Task: estimate the r²SCAN result for W5MoSi2 (P-4m2, No. 115).
Answer: ΔE_f -0.10 eV per atom

Task: estimate the PET-MAD-S 1.6 (machine-learned potential) result for SrMgAg2In2 (P-3m1, No. 164).
Answer: ΔE_f -0.33 eV per atom